DFT results

| formula | symmetry | system | method | result |
|---|---|---|---|---|
| Pd2TmSi2 | I4/mmm | - | PBEsol+SOC | theoretical Eg 0.00 eV |
| WNbSi3C5 | P3m1 | boron at the carbon position (BC) (site 4 of 5), 1 of 20 replaced | r2SCAN | DOS within ~0.4 eV of EF 0.273 states/eV per atom |
| C15 TiCo2 | - | K-for-Ti substitution, 1 in 8 | r²SCAN+SOC | energy of substitution 5.40 eV |
| Al2Ga2InP5 | Cm | - | MACE-MPA-0 (machine-learned potential) | formation energy per atom -0.46 eV per atom |